DFT results

thermal ALD of Rh on Rh(111) using Rh(acac)(CO)<sub>2</sub> and Al(CH<sub>3</sub>)<sub>3</sub>, doses: 10 Pa for 2 s then 100 Pa for 10 s, with 5 s purges, acac: acetylacetonate
functional: a mean-field microkinetic model on RPBE//rev-vdW-DF2 (worse than guessing on published processes)
remark: this model missed its lab check; the model has no sink for the precursor's carbon, so any that stays limits growth; saturation is unsure, as dense layers rebuild the surface; no growth of Rh, with solid C favoured; that may be false, as this functional puts deposition too far uphill
net Rh growth per cycle (100 °C): 0.00 atoms/nm²
net Rh growth per cycle (200 °C): 0.00 atoms/nm²